First-principles data

Within HSE06, TiWSi4 in P4/nmm is found to have a calculated band gap of 0.00 eV.
Within PBE0, CrGaInO6Sc in R3, No. 146 is found to have a calculated band gap of 4.72 eV.
monoclinic GeHfSiTi in P2<sub>1</sub>/m, monoclinic ((001) in-plane biaxial strain of +2.4%) was studied in r2SCAN, where its calculated band gap equals 0.00 eV.
Within revTPSS, cubic Lu<sub>2</sub>O<sub>7</sub>Pb<sub>2</sub> in Fd-3m, cubic (4 GPa) is found to have a calculated band gap of 1.08 eV.